## Pt3Cu4Au (I4/mmm, #139)
r2SCAN meta-GGA results
elastic constant C11: 273 GPa
elastic constant C12: 161 GPa
elastic constant C13: 183 GPa
elastic constant C33: 212 GPa
elastic constant C44: 95.3 GPa
elastic constant C66: 80.8 GPa

## C14H10ClN3O4 (P-1, #2)
r2SCAN+rVV10 results
volume: 9.8 A^3/atom